{"formula": "monoclinic HgCu12Sr5Si6Se24", "sg": "C2", "xc": "r2SCANh", "crystal density [g/cm^3]": 5.05, "decomposition energy (negative if stable) [meV atom⁻¹]": 50}
{"formula": "hexagonal La3Ca2Ge3", "sg": "P6_3/mcm", "xc": "DFT (PBEsol)", "crystal density [g/cm^3]": 5.27, "decomposition energy (negative if stable) [meV atom⁻¹]": 10, "DOS at the Fermi level [per eV per atom]": 0.42}
{"formula": "triclinic Zn10LiCs8AsS16", "sg": "P1", "xc": "r2SCAN meta-GGA", "crystal density [g/cm^3]": 4.05, "decomposition energy (negative if stable) [meV atom⁻¹]": 33, "energy of cohesion [eV per atom]": 3.12}
{"formula": "tetragonal Cd2SiS4", "sg": "I-4", "xc": "r2SCAN+rVV10", "crystal density [g/cm^3]": 3.99, "decomposition energy (negative if stable) [meV atom⁻¹]": 19, "energy of cohesion [eV per atom]": 3.60}
{"formula": "monoclinic Hg2Pt7U", "sg": "C2/m", "xc": "r2SCAN meta-GGA", "crystal density [g/cm^3]": 19.35, "decomposition energy (negative if stable) [meV atom⁻¹]": 39, "energy of cohesion [eV per atom]": 5.00, "DOS at the Fermi level [per eV per atom]": 0.43}
{"formula": "NaTiW5Si12N24", "sg": "Pm", "xc": "r2SCAN+rVV10", "crystal density [g/cm^3]": 5.74, "decomposition energy (negative if stable) [meV atom⁻¹]": 44, "energy of cohesion [eV per atom]": 6.32, "DOS at the Fermi level [per eV per atom]": 0.07}
{"formula": "hexagonal Hf9RbN10", "sg": "P-6m2", "xc": "r2SCAN meta-GGA", "crystal density [g/cm^3]": 12.25, "decomposition energy (negative if stable) [meV atom⁻¹]": 23, "energy of cohesion [eV per atom]": 7.09, "DOS at the Fermi level [per eV per atom]": 0.18}
{"formula": "tetragonal Cd2Cu4MnTi6", "sg": "I4/mmm", "xc": "r2SCAN meta-GGA", "crystal density [g/cm^3]": 6.90, "decomposition energy (negative if stable) [meV atom⁻¹]": 37, "energy of cohesion [eV per atom]": 3.87, "DOS at the Fermi level [per eV per atom]": 0.51}
{"formula": "tetragonal Ga2MgTe4", "sg": "I-4", "xc": "r2SCAN+rVV10", "crystal density [g/cm^3]": 5.01, "decomposition energy (negative if stable) [meV atom⁻¹]": -5, "energy of cohesion [eV per atom]": 3.13}
{"formula": "triclinic Mo15HfC8", "sg": "P1", "xc": "r2SCAN meta-GGA", "crystal density [g/cm^3]": 9.42, "decomposition energy (negative if stable) [meV atom⁻¹]": 24, "energy of cohesion [eV per atom]": 6.50, "DOS at the Fermi level [per eV per atom]": 0.50}
{"formula": "rhombohedral Ti2SrBa2O7", "sg": "R-3m", "xc": "r2SCAN meta-GGA", "crystal density [g/cm^3]": 5.13, "decomposition energy (negative if stable) [meV atom⁻¹]": 75, "energy of cohesion [eV per atom]": 6.21}
{"formula": "tetragonal InPO4 (indium(III) phosphate)", "sg": "I4_1/amd", "xc": "r2SCAN meta-GGA", "crystal density [g/cm^3]": 5.28, "decomposition energy (negative if stable) [meV atom⁻¹]": 38, "energy of cohesion [eV per atom]": 5.07, "experimental value": "InPO4 (orthorhombic, Cmcm): density 4.9 g/cm³ (298 K)"}